With WC, we obtain for Re on the Sn site in L12 SnPt<sub>3</sub> (on 1 of 8 sublattice sites) a density of states within about 0.4 eV of the Fermi level of 0.537 states/eV per atom, a spin polarisation near the Fermi level of 8.83 % and a largest spin moment on one atom of 1.116 μB.
With HSE06, we obtain for an Ag_{Cu} center (site 1 of 4) in Sn₂Cu₉Sb in C2/m, no. 12 (substitution level 1/36) a density of states within about 0.4 eV of the Fermi level of 0.201 states/eV per atom.
With r²SCAN+SOC, we obtain for a Sr_{Sn}⁰ center (5-fold site) in Sn₃AgAu₄Sr₂ in P-4m2, no. 115 (cell size N_atoms = 30) a density of states within about 0.4 eV of the Fermi level of 0.346 states/eV per atom.
With r²SCAN+SOC, we obtain for Al substituting for Ge in Pt2Ge in I4/mmm (1 in 8) a density of states within about 0.4 eV of the Fermi level of 0.278 states/eV per atom.
With HSE06, we obtain for BaAuCu in P-6m2 (remark: doubtful) a density of states within about 0.4 eV of the Fermi level of 0.325 states/eV per atom.
Calculations on SnGaHf₄N₂ in P-6m2, no. 187 with HSE06 yield a density of states within about 0.4 eV of the Fermi level of 0.286 states/eV per atom.
Calculations on AuPt₂Cr in P4/mmm, no. 123 with r²SCAN yield a density of states within about 0.4 eV of the Fermi level of 0.769 states/eV per atom, a spin polarisation near the Fermi level of 56.96 % and a largest spin moment on one atom of 3.428 μB.
With r²SCAN, we obtain for P substituting for As in Y6MnAs2 in P31m (1 in 6) a density of states within about 0.4 eV of the Fermi level of 0.514 states/eV per atom, a spin polarisation near the Fermi level of 2.45 %, a net spin moment of the cell of 4.277 μB and a largest spin moment on one atom of 3.854 μB.